Ag<sub>3</sub>Mg<sub>3</sub>Pd<sub>2</sub> (space group P-62m, No. 189) was studied in PET-OMat-S (machine-learned potential), where its volume per atom equals 17.7 Å3/atom.
Within GGA-PBEsol, C<sub>2</sub>Ge<sub>2</sub>Si<sub>3</sub>Sn (space group Cm, No. 8) is found to have a volume per atom of 16.7 Å3/atom.
PbSnMgSe3 (space group C2) was studied in HSE, where its volume per atom equals 25.9 Å3/atom.
Y3RhPd2InSn2 (space group Amm2) was studied in r²SCAN, where its volume per atom equals 21.4 Å3/atom.
Within r²SCAN, the copper mercury tin telluride Cu2HgSnTe4 (space group Fmm2) is found to have a volume per atom of 30.3 Å3/atom.
Within r²SCAN, O<sub>6</sub>Ti<sub>2</sub>W (space group P-31m, No. 162) is found to have a volume per atom of 10.5 Å3/atom.
Within GGA-PBEsol, Co4PtAl5 (space group P4/mmm) is found to have a volume per atom of 11.9 Å3/atom.
Within HSE, AlGa<sub>2</sub>InS<sub>6</sub> (space group C2/c, No. 15) is found to have a volume per atom of 20.4 Å3/atom.
HfLiPbRh (space group F-43m, No. 216) was studied in HSE, where its volume per atom equals 16.9 Å3/atom.
HfZrIr4 (space group F-43m) was studied in DFT-LDA, where its volume per atom equals 16.1 Å3/atom.
Ba<sub>2</sub>InPt<sub>2</sub> (space group C2/c, No. 15) was studied in GGA-PBEsol, where its volume per atom equals 26.5 Å3/atom.
Within MACE-MPA-0 (machine-learned potential), CuNiSr<sub>2</sub> (space group R3m, No. 160) is found to have a volume per atom of 30.6 Å3/atom.
Within rVV10, Bi<sub>2</sub>S<sub>3</sub>Sb<sub>2</sub>Se<sub>3</sub> (space group Pmc2<sub>1</sub>, No. 26) is found to have a volume per atom of 27.5 Å3/atom.
N<sub>4</sub>Ti<sub>2</sub>VZr (space group R-3m, No. 166) was studied in GGA-PBEsol, where its volume per atom equals 9.7 Å3/atom.
Within HSE, Sr2PdAg3Ga4 (space group P-4m2) is found to have a volume per atom of 21.8 Å3/atom.
Within GGA-PBEsol, CO<sub>3</sub>Ti<sub>4</sub> (space group Pm-3m, No. 221) is found to have a volume per atom of 9.6 Å3/atom.
Within rMS-RPBEl, Pd<sub>3</sub>Se<sub>2</sub>Tl<sub>2</sub> (space group R-3m, No. 166) is found to have a volume per atom of 21.3 Å3/atom.
In<sub>2</sub>SbTi<sub>5</sub> (space group I4/mmm, No. 139) was studied in r²SCAN, where its volume per atom equals 18.3 Å3/atom.
Nb<sub>5</sub>Tl (space group Cmmm, No. 65) was studied in HSE, where its volume per atom equals 18.4 Å3/atom.
Within GGA-PBEsol, Cl<sub>3</sub>HgTl (space group Pnma, No. 62) is found to have a volume per atom of 27.2 Å3/atom.
Al<sub>6</sub>Co<sub>5</sub>Cu (space group Cmmm, No. 65) was studied in GGA-PBEsol, where its volume per atom equals 11.5 Å3/atom.
Within GGA-PBEsol, Ba3ScAlO6 (space group Cmcm) is found to have a volume per atom of 15.5 Å3/atom.
Within mBEEF, BaCuSe<sub>3</sub>Y (space group P2<sub>1</sub>/m, No. 11) is found to have a volume per atom of 27.5 Å3/atom.
Ca<sub>6</sub>GePd<sub>2</sub> (space group P-62m, No. 189) was studied in r²SCAN, where its volume per atom equals 27.6 Å3/atom.
Within r2SCAN+D3(BJ), MnTaTe<sub>2</sub> (space group P2<sub>1</sub>/c, No. 14) is found to have a volume per atom of 22.8 Å3/atom.
Nb<sub>10</sub>O<sub>3</sub>Se (space group Amm2, No. 38) was studied in HSE06+D3(BJ), where its volume per atom equals 15.3 Å3/atom.
Within r2SCAN+D4, FrK2As (space group Fm-3m) is found to have a volume per atom of 36.2 Å3/atom.
Within PET-OMat-S+D3(BJ) (machine-learned potential), I<sub>2</sub>PdSe<sub>6</sub> (space group P-1, No. 2) (remark: doubtful: it relaxed to a cell whose proportions differ from the given one's by over 8%) is found to have a volume per atom of 27.3 Å3/atom.
Al<sub>2</sub>GaLi<sub>3</sub>O<sub>6</sub> (space group C2/m, No. 12) was studied in SevenNet-0 (machine-learned potential), where its volume per atom equals 8.6 Å3/atom.
Within EAM (force field), Pd5Ni7 (space group Cmmm) is found to have a volume per atom of 12.8 Å3/atom.
Fe<sub>2</sub>GeO<sub>5</sub> (space group Cmcm, No. 63) was studied in SevenNet-l3i5 (machine-learned potential), where its volume per atom equals 11.5 Å3/atom.
MnS<sub>3</sub>Zr (space group P2<sub>1</sub>/m, No. 11) was studied in MACE-MPA-0 (machine-learned potential), where its volume per atom equals 18.8 Å3/atom.